Q: What does HSE06 (relaxed in HSE06) + transition-state theory with r²SCAN prefactors give for vacant O site in amorphous In–Ga–Zn oxide (In:Ga:Zn = 4:1:1) (sample #5, 174 atoms) (remark: a learned potential made the glass; not checked against measurements; a lower path may be missing)?
A: The log10 of the Arrhenius prefactor of the diffusivity in cm²/s for charge +2 between 100 and 400 °C is -0.7.

Task: estimate the DFT-PBEsol result for the band of the symmetric N-H stretch of weakly hydrogen-bonded NH2 bonded to Si (one mode per cell) at the reacting site after the step N-H* + Hf(NEtMe)4 → N-Hf(NEtMe)3* + HNEtMe on (0001) face of beta-Si₃N₄ carrying 6.0 NH₂ sites and 6.0 NH sites per nm² (1.5 nm² surface cell) (remark: not checked against measurements; the product may have lower forms; rough, from few k-points).
Answer: integrated IR absorption intensity per cell, summed over both in-plane polarisations 190 km/mol